First-principles data

- intermetallic Pt2AgCuAl4 (Pmm2), Cd_{Al} (site 4 of 4), 1 out of 16: PET-OMat-S (machine-learned potential) substitution energy E_sub 0.74 eV
- intermetallic Rh3Co (P63/mmc), Pt_{Rh}, 1 out of 18: HSE06 (remark: doubtful: it includes the strain energy of another functional's geometry) substitution energy E_sub -1.24 eV
- stannite Cu2HgSnTe4, Pb_{Sn}, 1 out of 4: r²SCAN+rVV10 substitution energy E_sub 0.34 eV
- Sb4Te3 (R-3m), Ca_{Sb} (6-fold site), 1 out of 16: TM substitution energy E_sub -2.91 eV
- intermetallic CaRhZn (C2/m), Ga_{Zn}, 1 out of 12: HSE06 substitution energy E_sub -0.68 eV
- InGa2B2P5 (R3m), Te_{P} (site 5 of 5), 1 out of 15: r²SCAN+SOC (remark: doubtful: it includes the strain energy of another functional's geometry) substitution energy E_sub 2.18 eV
- LaInF6 (Fm-3m), S substituting for F, 1 in 24: HSE06 (remark: doubtful: it includes the strain energy of another functional's geometry) substitution energy E_sub 5.20 eV
- intermetallic Y2CoZn (Fm-3m), Cu_{Co}, 1 out of 8: LDA (remark: doubtful: it includes the strain energy of another functional's geometry) substitution energy E_sub -0.48 eV
- Sc4P3Te (P63/mmc), Se substituting for P (site 1 of 2), 1 in 18: LDA (remark: doubtful: it includes the strain energy of another functional's geometry) substitution energy E_sub -0.71 eV
- TiS3 (P21/m), Mn substituting for S (site 1 of 3), 1 in 24: rVV10 substitution energy E_sub 1.13 eV
- Ca2Ir3O8 (calcium iridium oxide) (R-3m), Ag_{Ca}, 1 out of 4: MACE-MPA-0 (machine-learned potential) substitution energy E_sub 6.06 eV
- intermetallic V6RuCo (Pm-3), Cu_{Co}, 1 out of 4: MACE-MPA-0 (machine-learned potential) substitution energy E_sub 1.03 eV
- PuCl3 (plutonium chloride) (P63/m), Ca_{Pu}, 1 out of 6: PET-OMat-S (machine-learned potential) substitution energy E_sub 0.03 eV
- YSc2Al3N6 (yttrium scandium aluminum nitride) (P-3m1), C_{N} (next to 6 Al), 1 out of 24: PET-OMat-S (machine-learned potential) substitution energy E_sub 3.68 eV
- ScPdP (scandium palladium phosphide) (P31m), Ag_{Pd}, 1 out of 9: HSE06 (remark: doubtful: it includes the strain energy of another functional's geometry) substitution energy E_sub 1.87 eV
- UGa3 (Pm-3m), Pb substituting for Ga, 1 in 24: PBEsol substitution energy E_sub 0.70 eV